DFT results

1. AlScYMg (F-43m, No. 216), neutral antisite Al on the Y sublattice, cell size N_atoms = 32: DFT (r2SCAN) average outward displacement of the defect's nearest neighbors -0.165 Å, maximum change in position of a host atom 0.166 Å
2. V8Ta3Ti (P3m1, No. 156), neutral antisite vanadium on the Ta sublattice (next to 3 Ta, 1 Ti and 12 V), cell size N_atoms = 36: DFT (r2SCAN) average outward displacement of the defect's nearest neighbors -0.022 Å, maximum change in position of a host atom 0.032 Å
3. RbK2Bi (Fm-3m), neutral Rb-on-K antisite, 32-atom cell: DFT (r2SCAN) average outward displacement of the defect's nearest neighbors 0.037 Å, maximum change in position of a host atom 0.039 Å
4. MoTa2Si2C5 (P3m1, No. 156), neutral Si vacancy (site 2 of 2), cell size N_atoms = 40: DFT (r2SCAN) average outward displacement of the defect's nearest neighbors 0.166 Å, maximum change in position of a host atom 0.178 Å
5. Al9Cu4Ni2 (P-3m1, No. 164), neutral Cu vacancy (next to 8 Al and 3 Cu), cell size N_atoms = 45: DFT (r2SCAN) average outward displacement of the defect's nearest neighbors -0.055 Å, maximum change in position of a host atom 0.146 Å
6. GeSi7 (C2/m), neutral Si vacancy (site 4 of 7), 48-atom cell: DFT (PBEsol) average outward displacement of the defect's nearest neighbors -0.478 Å, maximum change in position of a host atom 1.129 Å
7. InLaOSe2 (Aem2, No. 39), neutral Se vacancy (next to 1 In), cell size N_atoms = 30: DFT (r2SCAN) average outward displacement of the defect's nearest neighbors -0.585 Å, maximum change in position of a host atom 0.602 Å
8. Zn3Cu2Ni (P-3m1, No. 164), neutral antisite Cu on the Zn sublattice (next to 7 Cu and 1 Ni), cell size N_atoms = 36: DFT (r2SCAN) average outward displacement of the defect's nearest neighbors -0.014 Å, maximum change in position of a host atom 0.024 Å
9. Ta2ScK3O9 (P-3m1, No. 164), neutral O vacancy (next to 2 Ta), cell size N_atoms = 30: DFT (r2SCAN) average outward displacement of the defect's nearest neighbors 0.267 Å, maximum change in position of a host atom 0.268 Å
10. Ir3Rh (C2/m), neutral Ir vacancy (site 2 of 3), 32-atom cell: DFT (r2SCAN) average outward displacement of the defect's nearest neighbors -0.021 Å, maximum change in position of a host atom 0.043 Å
11. Al2Rh2FeMnTi2 (P-4m2, No. 115), neutral antisite Mn on the Ti sublattice, cell size N_atoms = 32: DFT (PBEsol) average outward displacement of the defect's nearest neighbors -0.038 Å, maximum change in position of a host atom 0.079 Å
12. RhIr2Fe (Pmm2, No. 25), neutral Rh vacancy, cell size N_atoms = 32: DFT (PBEsol) (remark: not the ground state) average outward displacement of the defect's nearest neighbors -0.034 Å, maximum change in position of a host atom 0.050 Å
13. La2Pt4ZnGa3 (P-4m2), neutral Pt-on-La antisite, 30-atom cell: DFT (r2SCAN) average outward displacement of the defect's nearest neighbors -0.021 Å, maximum change in position of a host atom 0.212 Å
14. NbTi3Cr2N6 (P3m1, No. 156), neutral Ti vacancy (site 3 of 3), cell size N_atoms = 48: DFT (r2SCAN) average outward displacement of the defect's nearest neighbors 0.079 Å, maximum change in position of a host atom 0.107 Å
15. V2Al (I4/mmm), neutral V-on-Al antisite, 27-atom cell: DFT (r2SCAN) average outward displacement of the defect's nearest neighbors -0.038 Å, maximum change in position of a host atom 0.118 Å
16. Zn2Cd5S4Se3 (R3m, No. 160), neutral Se vacancy (site 1 of 3), cell size N_atoms = 42: DFT (r2SCAN) average outward displacement of the defect's nearest neighbors -0.377 Å, maximum change in position of a host atom 0.591 Å
17. Sc2CS (R-3m, No. 166), neutral S vacancy, cell size N_atoms = 28: DFT (r2SCAN) average outward displacement of the defect's nearest neighbors 0.032 Å, maximum change in position of a host atom 0.042 Å
18. Ga9TiSc2 (P4/mmm, No. 123), neutral antisite Ti on the Ga sublattice (site 3 of 4), cell size N_atoms = 24: DFT (r2SCAN) average outward displacement of the defect's nearest neighbors -0.035 Å, maximum change in position of a host atom 0.072 Å
19. ThCaRb2Se4 (P2/m, No. 10), neutral Rb vacancy (site 1 of 2), cell size N_atoms = 32: DFT (r2SCAN) average outward displacement of the defect's nearest neighbors 0.037 Å, maximum change in position of a host atom 0.131 Å
20. GaIn4P4As (I-4m2, No. 119), neutral antisite As on the In sublattice (next to 4 P), cell size N_atoms = 30: DFT (r2SCAN) average outward displacement of the defect's nearest neighbors -0.004 Å, maximum change in position of a host atom 0.017 Å
21. GaPd4Ba2Sb3 (P-4m2, No. 115), neutral Sb vacancy (4-fold site), cell size N_atoms = 30: DFT (r2SCAN) average outward displacement of the defect's nearest neighbors 0.023 Å, maximum change in position of a host atom 0.131 Å
22. TaNb3Co8 (P3m1), neutral Co-on-Nb antisite (next to 12 Co, 3 Nb and 1 Ta), 36-atom cell: DFT (r2SCAN) average outward displacement of the defect's nearest neighbors -0.045 Å, maximum change in position of a host atom 0.152 Å
23. ordered Sc0.875Al0.125N (Pmmm, No. 47), neutral Sc vacancy (site 1 of 4), cell size N_atoms = 32: DFT (r2SCAN) average outward displacement of the defect's nearest neighbors 0.112 Å, maximum change in position of a host atom 0.140 Å
24. MoTi5C4Si2 (P3m1, No. 156), neutral Si vacancy (next to 6 Ti), cell size N_atoms = 48: DFT (r2SCAN) average outward displacement of the defect's nearest neighbors 0.003 Å, maximum change in position of a host atom 0.162 Å